First-principles data

At the r2SCAN level, Ba2Ta2O7 (barium tantalum oxide) (Cmcm, orthorhombic) shows a net magnetic moment μ of 0.00 μB/atom.

According to r2SCAN, the (01-11) surface of LuCuZnAs2 (lutetium copper zinc arsenide) (P3m1, trigonal) has an E_surf of 0.58 J m-2.

According to r2SCAN+U, Ag2NiGeO4 (P2/m, monoclinic) has a K_0 of 155 GPa.

According to r2SCAN+U, Reuss's bound at 300 K, Li7V2O6F3 (C2/m, monoclinic) has a r2SCAN+U Reuss bulk modulus B_R at room temperature of 88.3 GPa.